Simulation summary

Q: What does GGA-PBEsol give for LuO14Ta2Y5 (space group C2/m) (lattice fixed to that of LaY5Ta2O14)?
A: The hole conductivity effective mass (directional harmonic mean) is 2.123 m_0.